According to r2SCAN+U, MgGaVO4 in P41 has an electron effective mass along c of 15 m0.
At the r²SCAN level, NaTiGeP₃O₁₂ in R3̄ shows an electron eff. mass (ab plane) of 36 m0.
At the r²SCAN level, MoGd₂O₆ in I4₁/acd shows an electron eff. mass (ab plane) of 2.5 m0.
According to r2SCAN+U, Rh₂CoLi₂O₆ in C2/m has an electron effective mass along b of 2.6 m0.
At the r2SCAN+rVV10 level, C₈H₇N₃O₂ in P1̄ shows an electron effective mass in a direction tilted 2 degrees from the a axis of 3.5 m0, a m_e* (5° from c*) of 7.0 m0 and an electron effective mass at 13° from the b axis of 30 m0.
At the r2SCAN+rVV10 level, ZnCdRb₂Cl₆ in R3̄ shows an electron eff. mass (ab plane) of 0.31 m0 and an electron effective mass along c of 0.29 m0.
At the r²SCAN level, Nd2H2SeS in P-3m1 shows an electron eff. mass (ab plane) of 0.35 m0 and an electron effective mass along c of 0.54 m0.
According to r²SCAN, PuBi₂YO₈ in C2/m has an effective electron mass at 17° to the a* axis of 29 m0 and an electron effective mass along b of 32 m0.
According to r²SCAN, MgTi₂O₁₀P₂ in P2₁/c has an electron effective mass along b of 4.1 m0, an effective electron mass at 24° to the a* axis of 4.5 m0 and a m_e* at 24° from c of 20 m0.
According to r2SCAN+rVV10, C12H21NO in P21 has an electron effective mass along b of 1.6 m0, an electron effective mass in a direction tilted 2 degrees from the a axis of 2.6 m0 and a m_e* (2° from c*) of 29 m0.
At the r2SCAN+rVV10 level, HgGeF₅ in P1̄ shows a m_e* at 13° from [11̄1] of 0.57 m0, a m_e* at 13° from [110] of 1.4 m0 and a m_e* at 18° from [101̄] of 2.1 m0.
According to r²SCAN, Ag₃BO₃ (silver orthoborate) in R3̄c has an electron eff. mass (ab plane) of 0.55 m0 and an electron effective mass along c of 0.72 m0.
According to r2SCAN+U, FeBa₃NaO₆ in R3̄c has an electron eff. mass (ab plane) of 13 m0 and an electron effective mass along c of 15 m0.
At the r2SCAN+rVV10 level, AlNaCs₂Sb₂ in Ibam shows an electron effective mass along c of 0.37 m0, an electron effective mass along a of 0.49 m0 and an electron effective mass along b of 1.9 m0.
According to r2SCAN+U+rVV10, C₂H₆MnO₆S in Fddd has an electron effective mass along b of 1.4 m0, an electron effective mass along a of 2.9 m0 and an electron effective mass along c of 4.1 m0.
According to r2SCAN+rVV10, NaOH·4H₂O in C2 has an electron effective mass along b of 0.52 m0, a m_e* at 3° from [101̄] of 0.54 m0 and a m_e* (26° from c*) of 0.55 m0.
According to r2SCAN+rVV10, C₁₆H₁₈Se₂ in P1̄ has a m_e* at 3° from [101̄] of 0.51 m0, a m_e* at 19° from [101] of 7.5 m0 and an electron effective mass at 3° from the b axis of 19 m0.
At the r²SCAN level, TiSc₂Li₃S₆ in C2/m shows an electron effective mass in a direction tilted 15 degrees from the a axis of 0.57 m0, an electron effective mass along b of 1.1 m0 and a m_e* (15° from c*) of 1.2 m0.
According to r2SCAN+rVV10, TlBCl₄ in P4̄2₁c has an electron eff. mass (ab plane) of 1.0 m0 and an electron effective mass along c of 0.94 m0.
At the r²SCAN level, hexagonal dysprosium hydroxide shows an electron eff. mass (ab plane) of 0.61 m0 and an electron effective mass along c of 0.55 m0.
According to r²SCAN, NbOsRbO₆ in Cm has an electron effective mass along b of 5.8 m0, an electron effective mass along a of 12 m0 and an electron effective mass perpendicular to the ab plane of 35 m0.
At the r2SCAN+rVV10 level, C₈H₁₈Br₄Si₂ in P1̄ shows a m_e* at 2° from [101] of 0.38 m0, a m_e* at 13° from [101̄] of 3.0 m0 and a conduction-band effective mass 6° off the ac-plane normal of 11 m0.
At the r2SCAN+rVV10 level, C₂HN₃PbS in Pbca shows an electron effective mass along c of 0.41 m0, an electron effective mass along a of 0.46 m0 and an electron effective mass along b of 1.5 m0.
According to r²SCAN, CuCdZnF6 in P-31c has an electron eff. mass (ab plane) of 17 m0.